First-principles data

When gaseous Al(C5Me5)⁺ (doublet, cation of: (pentamethylcyclopentadienyl)aluminium) is calculated with ωB97X-D3(BJ), the aluminum–carbon distance (centre to ligand) is 2.123 Å.
When Li₂PtGa (F4̄3m) is calculated with r2SCAN + SOC + Boltzmann transport (remark: the same calculation in r2SCAN missed its lab check), the phonon-limited electrical resistivity at 295 K is 9.02 μΩ cm, the phonon-limited electrical resistivity at 373 K is 11.7 μΩ cm and the phonon-limited electrical resistivity at 673 K is 21.5 μΩ cm.
We ran optB88-vdW//PBE0-D3(BJ) on the gas-phase reaction Zn(C2H5)(hfac) → ZnH(hfac) + C2H4 (hfac: hexafluoroacetylacetonate) (remark: the same calculation in ωB97M-V missed its lab check) and found that its molar enthalpy of reaction at 298 K is 95.7 kJ mol⁻¹.
When clean, atomically flat fcc Cu(111) (surface cell area 89 Å²) is calculated with LAK + Boltzmann transport (remark: the same calculation in r2SCAN missed its lab check), the surface diffuseness 1 − p (0 = fully specular) is 0.203, the excess resistivity × film thickness per surface, thick-film limit is 2.38 μΩ cm nm, the unrelaxed 1 − p, with p the Fuchs specularity parameter (0 for specular reflection) is 0.203 and the dρ/d(1/t) per surface in the thick-film limit for specularity parameter p = 0 is 11.74 μΩ cm nm.